Calculated properties

Ti₂Mo₂Cu (I4/mmm, #139) was studied in r2SCAN meta-GGA, where its mean atomic volume equals 15 Å^3/atom.
NiCu₄Sn (F4̄3m, #216) was studied in HSEsol, where its mean atomic volume equals 13 Å^3/atom.
Within rVV10, AlClBr2 (P1) (remark: doubtful: it relaxed to a cell whose proportions differ from the given one's by over 8%) is found to have a mean atomic volume of 26 Å^3/atom.
HfNi₂Si₂ (Fmmm, #69) was studied in MS0, where its mean atomic volume equals 13 Å^3/atom.